Computed values

Q: What does DFT (r2SCAN) give for orthorhombic SrCaCuO₂F₂ (No. 63)?
A: The density of states N(E) averaged over approximately EF ± 0.4 eV is 0.103 states/eV per atom, the shear modulus (VRH average) is 54.24 GPa, the isotropic Young's modulus in the Voigt–Reuss–Hill (VRH) scheme is 139.3 GPa, the ν_VRH is 0.284, the longitudinal wave speed cL in a polycrystal is 6.230 km s⁻¹ and the S-wave velocity of the polycrystalline material is 3.419 km s⁻¹.

Q: What does DFT (PBEsol) give for monoclinic AuRuNiSi₃ (No. 6)?
A: The density of states N(E) averaged over approximately EF ± 0.4 eV is 0.329 states/eV per atom.

Q: What does MS1 give for trigonal Sr₂AgHgBi₂ (No. 156) (-0.75% biaxial strain in the (0001) plane)?
A: The density of states N(E) averaged over approximately EF ± 0.4 eV is 0.248 states/eV per atom.

Task: estimate the DFT-LDA result for monoclinic HfTiVTa₂C₅ (No. 6).
Answer: density of states N(E) averaged over approximately EF ± 0.4 eV 0.337 states/eV per atom

Q: What does DFT (r2SCAN) give for rhombohedral LaCr₄Se₈ (No. 166) (spins alternating (10-10) planes)?
A: The density of states N(E) averaged over approximately EF ± 0.4 eV is 0.355 states/eV per atom, the maximum atom-resolved spin moment is 3.000 Bohr magnetons, the energy difference ΔE relative to the ferromagnetically initialised solution is 50.22 meV per Cr atom and the spin polarization near EF is -5.80 %.

Q: What does GAM give for rhombohedral In₆AlN₅Sb₂ (No. 160)?
A: The density of states N(E) averaged over approximately EF ± 0.4 eV is 0.192 states/eV per atom.

Task: estimate the rVV10 result for trigonal V₂Re₂S₃Te₅ (No. 156) (on the lattice of Mo2Re2S3Te5).
Answer: density of states N(E) averaged over approximately EF ± 0.4 eV 0.717 states/eV per atom and spin polarization near EF -5.51 %

Q: What does DFT (PBEsol) give for tetragonal Hf₂CoIn (No. 123) (spins alternating (100) planes)?
A: The density of states N(E) averaged over approximately EF ± 0.4 eV is 0.971 states/eV per atom, the maximum atom-resolved spin moment is 0.674 Bohr magnetons and the total energy with respect to the ferromagnetically initialised solution is 1.36 meV per Co atom.

Q: What does rev-vdW-DF2 give for orthorhombic W₂TiMoS₈ (No. 25)?
A: The density of states N(E) averaged over approximately EF ± 0.4 eV is 0.300 states/eV per atom.

Task: estimate the MS0 result for orthorhombic Mg₅Ag₆Ga (No. 71).
Answer: density of states N(E) averaged over approximately EF ± 0.4 eV 0.258 states/eV per atom

Task: estimate the DFT (r2SCAN) result for PdFe8Pt3 (P2/m).
Answer: density of states N(E) averaged over approximately EF ± 0.4 eV 0.678 states/eV per atom, spin polarization near EF -63.24 %, shear modulus (VRH average) 48.57 GPa, isotropic Young's modulus in the Voigt–Reuss–Hill (VRH) scheme 134.3 GPa, maximum atom-resolved spin moment 3.198 Bohr magnetons and ν_VRH 0.383

Task: estimate the DFT (PBEsol) result for NbZrW2C4 (P-1).
Answer: density of states N(E) averaged over approximately EF ± 0.4 eV 0.369 states/eV per atom, maximum zone-centre phonon frequency ω_max of the modelled cell 723.7 1/cm and energy relative to the P2/m ordering 23.36 meV per atom

Q: What does DFT (PBEsol) give for NpSi2 (C2/c) (+4.5% biaxial strain in the (001) plane, other dimensions held)?
A: The density of states N(E) averaged over approximately EF ± 0.4 eV is 2.015 states/eV per atom and the average of the two in-plane principal stresses (tension taken as positive) is 9.465 GPa.

Q: What does vdW-DF-C09 give for triclinic CuWO4 (P-1)?
A: The density of states N(E) averaged over approximately EF ± 0.4 eV is 0.413 states/eV per atom.

Task: estimate the sX-LDA result for hexagonal In₂SbAs (No. 187).
Answer: density of states N(E) averaged over approximately EF ± 0.4 eV 0.395 states/eV per atom

Q: What does DFT (PBEsol) give for rhombohedral ZrTi₆Sn₄ (No. 166) (-1% biaxial strain in the (0001) plane)?
A: The density of states N(E) averaged over approximately EF ± 0.4 eV is 1.017 states/eV per atom, the elastic strain energy is 3.251 meV per atom and the average of the two in-plane principal stresses (tension taken as positive) is -2.676 GPa.

Task: estimate the BEEF-vdW result for CsErCdTe3 (Cmcm) (+1.5% uniaxial strain along [001]).
Answer: density of states N(E) averaged over approximately EF ± 0.4 eV 0.805 states/eV per atom, spin polarization near EF -72.81 % and maximum atom-resolved spin moment 2.555 Bohr magnetons

Q: What does r²SCAN+D3(BJ) give for rhombohedral Hf₃TiSe₈ (No. 166) (on the lattice of Hf3TiS8)?
A: The density of states N(E) averaged over approximately EF ± 0.4 eV is 0.140 states/eV per atom, the shear modulus (VRH average) is 28.52 GPa, the isotropic Young's modulus in the Voigt–Reuss–Hill (VRH) scheme is 75.35 GPa, the elastic modulus C11 is 153.5 GPa, the elastic modulus C12 is 44.64 GPa and the elastic modulus C13 is 36.52 GPa.

Q: What does DFT (PBEsol) give for orthorhombic WMo₂CrC₄ (No. 38)?
A: The density of states N(E) averaged over approximately EF ± 0.4 eV is 0.260 states/eV per atom.

Task: estimate the DFT (PBEsol) result for orthorhombic TaNbMn (No. 74) (spins ferromagnetic).
Answer: density of states N(E) averaged over approximately EF ± 0.4 eV 0.977 states/eV per atom, spin polarization near EF 13.67 % and maximum atom-resolved spin moment 0.836 Bohr magnetons

Task: estimate the r²SCAN+rVV10 result for trigonal MoZrSeTe₃ (No. 156) (+2.25% shear strain between [11-20] and [0001]).
Answer: density of states N(E) averaged over approximately EF ± 0.4 eV 0.273 states/eV per atom, elastic strain energy 0.377 meV per atom and τ 0.190 GPa

Task: estimate the r²SCAN+rVV10 result for Zr8SiC3 (R-3m) (on the lattice of Ti8SiC3).
Answer: density of states N(E) averaged over approximately EF ± 0.4 eV 0.506 states/eV per atom

Q: What does DFT (PBEsol) give for NiGe2 (Cmce) (-2% biaxial strain in the (010) plane)?
A: The density of states N(E) averaged over approximately EF ± 0.4 eV is 0.359 states/eV per atom and the average of the two in-plane principal stresses (tension taken as positive) is -4.871 GPa.

Task: estimate the DFT (PBEsol) result for MoGa2 (P6222) (-0.75% biaxial strain in the (0001) plane).
Answer: density of states N(E) averaged over approximately EF ± 0.4 eV 0.457 states/eV per atom, elastic strain energy 2.150 meV per atom and average of the two in-plane principal stresses (tension taken as positive) -2.532 GPa

Task: estimate the DFT-LDA result for Ca3Cu2O4Cl2 (I4/mmm) (+2% biaxial strain in the (100) plane).
Answer: density of states N(E) averaged over approximately EF ± 0.4 eV 0.150 states/eV per atom

Q: What does r²SCAN+D3(BJ) give for triclinic Mo₂Se₃Te (No. 2) (P-1 order with 41% unlike pairs)?
A: The density of states N(E) averaged over approximately EF ± 0.4 eV is 0.269 states/eV per atom and the energy relative to the Pm ordering is 7.600 meV per atom.

Q: What does r²SCAN+rVV10 give for cubic Mg₄Ta₄FeRu₃Ni₄ (No. 215)?
A: The density of states N(E) averaged over approximately EF ± 0.4 eV is 0.629 states/eV per atom.

Q: What does DFT (r2SCAN) give for rhombohedral Sc₃Ag₃VS₈ (No. 166)?
A: The density of states N(E) averaged over approximately EF ± 0.4 eV is 0.366 states/eV per atom, the spin polarization near EF is 50.31 % and the maximum atom-resolved spin moment is 1.355 Bohr magnetons.

Q: What does r²SCAN+rVV10 give for orthorhombic Ta₃CoAu₂Zn₆ (No. 65) (remark: not the ground state)?
A: The density of states N(E) averaged over approximately EF ± 0.4 eV is 0.379 states/eV per atom, the spin polarization near EF is -6.55 % and the maximum atom-resolved spin moment is 1.742 Bohr magnetons.

Task: estimate the DFT-LDA result for orthorhombic WV₃O₈ (No. 65) (+2% biaxial strain in the (001) plane).
Answer: density of states N(E) averaged over approximately EF ± 0.4 eV 0.531 states/eV per atom, spin polarization near EF 57.27 % and maximum atom-resolved spin moment 1.445 Bohr magnetons

Q: What does BEEF-vdW give for orthorhombic MnCu₂ (No. 62)?
A: The density of states N(E) averaged over approximately EF ± 0.4 eV is 0.650 states/eV per atom and the maximum atom-resolved spin moment is 3.158 Bohr magnetons.

Q: What does N12 give for sigma-phase Ta₂Al (+1.2% biaxial strain in the (110) plane)?
A: The density of states N(E) averaged over approximately EF ± 0.4 eV is 0.661 states/eV per atom.